DFT results

Task: estimate the hybrid DFT (HSE06) result for BaSr2Lu4O9 in R3 (remark: doubtful: it includes the strain energy of another functional's geometry).
Answer: E_mix (ref. Ba3Lu4O9 and Sr3Lu4O9, both R3) -10.68 meV atom⁻¹